Computed values

[CAM-B3LYP] wolframite-type ZnWO4: theoretical maximum bandgap in the neighbourhood of the Fermi energy = 7.603 eV, theoretical ε(lowest unoccupied) − ε(highest occupied) = 7.603 eV
[r2SCAN] Sc3Co2Pd in P4/mmm, No. 123, (110) surface plane, film 8.9 angstroms in thickness: total magnetic moment per atom = 0.14 Bohr magnetons per atom
[r2SCAN] Au7AgIn2Sn2 in C2/m, No. 12: unit-cell parameter a = 5.603 Å, lattice parameter b = 5.602 Å, length of lattice vector c = 17.34 Å
[PET-OMat-S (machine-learned potential)] YRhAu2 in I4/mmm, (100) surface, 4.0 Å film: E_surf = 1.24 J/m^2
[r²SCAN+rVV10] Nb2V3Al in P63/mmc, No. 194, Ti(Nb) center, 1/12 substitution: substitution energy = 0.26 eV
[r2SCAN] MnBiNbO5 in P1, No. 1, Sb(Bi) center, 1/4 substitution: total magnetization of the cell = 0.000 Bohr magnetons, largest local magnetic moment (spin contribution) = 4.307 Bohr magnetons
[HISS+SOC] NbVMo2 in Fm-3m, No. 225: density of electronic states g(E) within roughly 0.2 eV on either side of the Fermi level = 0.498 states/eV per atom, average Fermi velocity = 8.103 10⁵ m/s
[r²SCAN+rVV10] CrSeBr in Pmmn, No. 59, atomically thin sheet, 1-layer slab: total magnetic moment per atom = 1.00 Bohr magnetons per atom
[v2-sregTM] Zr2PdGe2 in P4/mbm, No. 127, (100) surface plane, film 13.2 angstroms in thickness: workfunction = 3.50 eV
[r2SCAN] MgNi2P2 in I4/mmm, No. 139, (100) surface plane, film 5.7 angstroms in thickness: workfunction = 4.49 eV
[r2SCAN] Y6FeSb2 in P-62m: density of electronic states g(E) within roughly 0.4 eV on either side of the Fermi level = 0.861 states/eV per atom, spin polarisation near the Fermi level = -7.40 %, largest local magnetic moment (spin contribution) = 2.809 Bohr magnetons
[PBEsol] rhombohedral BaBiO3 in R-3, Pb substituting for Bi (site 1 of 2), 1 in 6: substitution energy = 0.59 eV
[HSE06] AuBiTe, thin (001)-oriented layer, about 10 Å thick, orientation given in the ordered crystal's axes, with arsenic in place of the outermost bismuth: theoretical band gap = 0.00 eV
[rVV10] ordered SnS0.25Se1.75 in Cm, No. 8, atomically thin sheet, 1-layer slab: formation energy = -0.22 eV atom⁻¹
[r2SCAN] ordered Ga0.625Al0.375P0.625As0.375 in Pm, No. 6, O(P) center (site 5 of 5), 1/10 substitution: total magnetization of the cell = 1 Bohr magnetons, largest local magnetic moment (spin contribution) = 0.320 Bohr magnetons
[r2SCAN] ZrTiSiGe in Pm, neutral Ti vacancy (7-fold site), 32-atom cell, from the pure elements: E_form = 2.55 eV
[HSE06] CdHg5Te6 in P31m (remark: doubtful: it includes the strain energy of another functional's geometry): energy of mixing ΔE_mix (reference states: HgTe and CdTe, both in space group P63mc) = 3.028 meV/atom
[PBEsol] GdTe3, Se(Te) center (6-fold site) in a sheet, 1/24 substitution (remark: doubtful): workfunction = 4.77 eV
[r²SCAN+rVV10] ScCrO3 in Pnma, neutral O vacancy (site 2 of 2), 40-atom cell, from the pure elements (remark: not the ground state; doubtful: it includes the strain energy of another functional's geometry): E_form = 5.95 eV
[HSE06] YRh4CuGa2 in P4/mmm, No. 123, Cd(Ga) center (14-fold site), 1/8 substitution (remark: doubtful: it includes the strain energy of another functional's geometry): substitution energy = 1.42 eV
[PET-MAD-S 1.6 (machine-learned potential)] Au4In3Sb in Pmm2, No. 25, Hg(Au) center (next to 2 Au, 3 In and 4 Sb), 1/16 substitution: substitution energy = 0.51 eV
[HSE06+D3(BJ)] 1T-PtSe2: theoretical band gap = 0.00 eV; vs lab value: PtSe2 (1T, P-3m1): band gap 0.62 eV (film, bilayer, scanning tunneling spectroscopy)
[PBEsol] MoPAs in Cmc21, No. 36, (010) surface plane, film 11.5 angstroms in thickness: E_surf = 1.24 J/m^2
[SOGGA] Pb4SnSeTe4 in R-3m, No. 166, (11-20) surface plane, film 4.5 angstroms in thickness: electron affinity = 3.51 eV
[r²SCAN+rVV10] Ni4Si in I4/m, No. 87: density of electronic states g(E) within roughly 0.2 eV on either side of the Fermi level = 1.089 states/eV per atom
[r2SCAN] rutile-type NiF2, Cl(F) center, 1/16 substitution: unit-cell parameter a = 4.722 Å, length of lattice vector c = 3.088 Å, mean distance between the dopant and its 3 nearest neighbours = 2.221 Å, relative variation of the volume per atom = 4.022 %
[r²SCAN+D3(BJ)] TaPt3Se6Te2 in P3m1, No. 156, vanadium at the platinum position (site 1 of 3), 1/9 substitution (remark: doubtful): total magnetization of the cell = 0.057 Bohr magnetons, spin polarisation near the Fermi level = 18.92 %
[HSE06] PbSeO4 in P21/c, No. 14, (001) surface plane, film 10.5 angstroms in thickness: E_surf = 0.21 J/m^2
[r²SCAN+D3(BJ)] RbLaTl2Br6 in R3, No. 146, Sr(Rb) center, 1/4 substitution: theoretical maximum bandgap in the neighbourhood of the Fermi energy = 4.060 eV, theoretical ε(lowest unoccupied) − ε(highest occupied) = 0.000 eV
[HSE06] ordered Mg0.5Hg0.5Te in Pmn21, No. 31, (100) surface plane, film 11.5 angstroms in thickness: valence band maximum below the vacuum level = 5.78 eV
[HSE06] KLiO in Cmce, No. 64, (001) surface plane, film 9.6 angstroms in thickness: theoretical band gap = 3.19 eV
[optPBE-vdW] Pt5Sn in C2/m: density of electronic states g(E) within roughly 0.2 eV on either side of the Fermi level = 0.817 states/eV per atom